| Crystal | Space group | Functional | Result |
|---|---|---|---|
| PbRa<sub>2</sub>BaF<sub>8</sub> | P4/mmm | PET-MAD-S 1.6 (machine-learned potential) | bulk modulus 58 GPa |
| Ni<sub>3</sub>IrSc<sub>2</sub> | R-3m | r²SCAN | phonon resistivity ρ<sub>ph</sub> perpendicular to c at T = 300 K 30.79 μΩ·cm; ρ<sub>ph</sub>(300 K) along c 32.65 μΩ·cm; e-ph coupling constant 0.393; electron mean free path at 300 K 4.051 nm |